DFT results

Al12Re (Im-3), In_{Al} defect, x_In = 8.33% by HISS => density of states within about 0.4 eV of the Fermi level 0.190 states/eV per atom
Al5Ni2Ta (I4/mmm), W_{Ta} defect, 1 out of 5 by DFT (PBEsol) => density of states within about 0.4 eV of the Fermi level 0.360 states/eV per atom
AlCo2Si2 (P-3m1), Mn_{Co} defect, 1 out of 12 by vdW-DF2 => density of states within about 0.4 eV of the Fermi level 0.507 states/eV per atom
La10In3Sb3 (P-62m) by r2SCAN meta-GGA => density of states within about 0.4 eV of the Fermi level 1.035 states/eV per atom
Y2PtSi3 (P6/mmm), Ge substituting for Si, 1 in 12 by DFT (PBEsol) => density of states within about 0.4 eV of the Fermi level 0.341 states/eV per atom
CuNi14Pt (Amm2), V_{Ni}^{0} defect (site 2 of 7), calculated in a cell of 48 atoms by r2SCAN meta-GGA => density of states within about 0.4 eV of the Fermi level 1.151 states/eV per atom, spin polarisation near the Fermi level -71.98 %, largest spin moment on one atom 0.808 μB
GeInN2Zr4 (P-6m2), V_{N}^{0} defect, calculated in a cell of 32 atoms by BEEF-vdW => density of states within about 0.4 eV of the Fermi level 0.517 states/eV per atom
Sr4PdZn3 (Pmm2) by vdW-DF3-opt1 => density of states within about 0.4 eV of the Fermi level 0.697 states/eV per atom
Zr2AuAg (P4mm) by HSE06 hybrid DFT => density of states within about 0.4 eV of the Fermi level 0.433 states/eV per atom
MgNiF5 (C2/c), neutral Mg interstitial, 28-atom cell by DFT (PBEsol) (remark: not the ground state) => density of states within about 0.4 eV of the Fermi level 0.445 states/eV per atom, spin polarisation near the Fermi level -44.15 %, net spin moment of the cell 7.977 μB, largest spin moment on one atom 1.817 μB
ThOs2 (Fd-3m), Fe substituting for Os, 1 in 16 by r²SCAN+rVV10 => density of states within about 0.4 eV of the Fermi level 0.912 states/eV per atom, spin polarisation near the Fermi level -3.09 %, net spin moment of the cell 2.072 μB, largest spin moment on one atom 2.800 μB
GeLaSeY (R3m), V_{Se}^{0} defect, calculated in a cell of 28 atoms by DFT (PBEsol) => density of states within about 0.4 eV of the Fermi level 0.422 states/eV per atom
Al4Ca2IrPt3 (C222), Ga_{Al} defect (site 1 of 3), 1 out of 12 by DFT (PBEsol) => density of states within about 0.4 eV of the Fermi level 0.418 states/eV per atom
Ni3Ge2 (P2/c), Ga substituting for Ge (6-fold site), 1 in 12 by r2SCAN meta-GGA => density of states within about 0.4 eV of the Fermi level 0.478 states/eV per atom
ordered NbAs0.375P0.625 (Cmm2) by DFT (PBEsol) => density of states within about 0.4 eV of the Fermi level 0.268 states/eV per atom
Co2CuFe8NiPd4 (I4/mmm) by r2SCAN meta-GGA => density of states within about 0.4 eV of the Fermi level 0.719 states/eV per atom, spin polarisation near the Fermi level -63.58 %, largest spin moment on one atom 2.984 μB